First-principles data

## SiH2(GeH3)-GeH3 + H2O2 reaction in water (Si–Ge bond oxidation, cluster model of SiGe), microsolvated by 3 additional H2O, c(etchant) = 1 mol/L, oxidation in multiple steps
PBE0-D3(BJ)/SMD//B3LYP-D4 results
remark: this method missed its lab check; in ωB97M-V/SMD it lies below a neighboring minimum, so is no barrier from that side
Gibbs free energy of the first transition state (Si-O bond formation and 2 H transfers) relative to the separated reactants at 25 °C: 93.1 kJ mol⁻¹

## O-site vacancy in 1:2 In:Zn amorphous oxide (cation atomic ratio), mean across samples
HISS + transition-state theory with r2SCAN prefactors results
remark: a learned potential made the glass; not checked against measurements
defect diffusivity at 100 °C in charge state +2, as log10(D in cm²/s): -18.8
defect diffusivity at 200 °C in charge state +2, as log10(D in cm²/s): -15.1
defect diffusivity at 300 °C in charge state +2, as log10(D in cm²/s): -12.6
defect diffusivity at 400 °C in charge state +2, as log10(D in cm²/s): -10.9

## clean (0001) surface of cobalt, reaction [C5H7O2]* + Hf(NMe2)4 → NMe2* + [C5H7O2]Hf(NMe2)3* (Hf(NMe2)4 = tetrakis(dimethylamido)hafnium) at a full inhibitor layer of acetylacetone (enol) (bound by Hacac → C5H7O2* + ½ H2; 2.7 per nm²), at a gas pressure of 10 Pa, in a 1.47 nm² simulation cell
transition-state theory on optB88-vdW//r2SCAN+rVV10 results
remark: not checked against measurements; a higher saddle may lie on the way; an unconfirmed saddle; with estimated vibrations
base-10 logarithm of the unimolecular rate constant from the adsorbed state in s⁻¹ at 250 °C: -12.8

## wz-Al0.83Sc0.17N with a cation-site In concentration of 12.5%, zero stress, single Al34Sc8In6N48 SQS, lowest-energy unconstrained switching path found, 48 f.u. reversed
LDA results
remark: not checked against measurements
barrier height for polarization switching: 76.9 meV per formula unit

## methylated amorphous SiO2 (a model of SiOCH), with 2.8 Si-CH3 and 1.4 OH per nm², reaction O-H* + Ru(tmm)(CO)3 → O-Ru(CO)3(tmm·H)* (Ru(tmm)(CO)3 = tricarbonyl(trimethylenemethane)ruthenium) at a full inhibitor layer of methanesulfonic acid (bound by MeSO3H + OH* → CH3SO3* + H2O; 0.7 per nm²), 1.45 nm² cell, gas at 10 Pa
transition-state theory on optB88-vdW//r2SCAN+rVV10 results
remark: not checked against measurements; one patch of a glass that a learned potential made; the slab may have a lower form; with estimated vibrations
base-10 logarithm of the unimolecular rate constant from the adsorbed state in s⁻¹ at 250 °C: -10.1

## Gd–Ti co-doped polar o-phase Hf0.5Zr0.5O2 (Pca2_1) with Gd on 6.25% and Ti on 3.12% of cation sites, compensated by vacancies on 1.56% of O sites, stress-free, single Zr15Hf14Gd2TiO63 special quasirandom structure, collective polarization reversal through the Pbcm intermediate with oxygen crossing the cation planes
LDA results
remark: the same calculation in r2SCAN+rVV10 missed its lab check; real films switch at far lower fields
intrinsic Ec from the steepest slope of the path (forward): 16.2 MV/cm
homogeneous-switching coercive field from the path's steepest slope, backward: 18.5 MV/cm

## Σ5 (001) twist grain boundary in bcc Fe
GGA-PBEsol results
remark: not checked against measurements; the cut leaves faces that lie above the crystal's plain ones
work of separation per unit area: 4.48 J/m²

## a-Al2O3 (7.2 OH/nm²), reaction [C8H17S]* + Mo(CO)6 → [C8H17S]Mo(CO)5* + CO at a full inhibitor layer of 1-octanethiol (bound by OctSH + OH* → C8H17S* + H2O; 4.5 per nm²), 1.11 nm² supercell
rev-vdW-DF2//r2SCAN+rVV10 results
remark: not checked against measurements; one patch of a glass that a learned potential made; the slab has a lower form
ΔEr for forming the adsorbed products from the non-interacting reactants: 2.41 eV

## tetragonal P42/nmc phase of Hf0.25Zr0.75O2 with 3.12% of the O sublattice left vacant without charge compensation, cell and ions relaxed to zero stress, single Zr24Hf8O62 SQS cell
r2SCAN+rVV10 results
remark: this method missed its lab check
average clamped static dielectric constant: 52.4
smallest principal static relative permittivity, strain-clamped: 18.3
intermediate principal static dielectric constant at constant strain: 68.8
greatest principal value of the static relative permittivity tensor at zero strain change: 70.0

## gas-phase EI fragmentation pathway AuCl(N2) + e⁻ → [AuCl]⁺ + N2 + 2e⁻
B2GP-PLYP-D3(BJ)//ωB97X-D3(BJ) results
remark: not checked against measurements
0 K thermochemical limit for the reaction: 11.67 eV

## yttrium–silicon co-doped tetragonal HfO2 (P42/nmc), on 6.25% and 3.12% of cation sites respectively, with 1.56% of O sites vacant as compensation, cell and ions relaxed to zero stress, single Hf29Y2SiO63 SQS cell
r2SCAN+rVV10 results
remark: not checked against measurements
minimum pseudocubic lattice parameter: 5.066 Å
bpc (apc ≤ bpc ≤ cpc): 5.067 Å
longest edge of the pseudocubic cell: 5.140 Å

## gaseous Rh(allyl)(CO)3, name: (allyl)tricarbonylrhodium
PBE0-D3(BJ)//ωB97X-D3(BJ) results
remark: not checked against measurements
first vertical ionization energy: 8.00 eV
ionization energy (adiabatic): 7.44 eV
AEA (anion rearranges): 0.81 eV
vertical detachment energy of the isomerized anion: 1.69 eV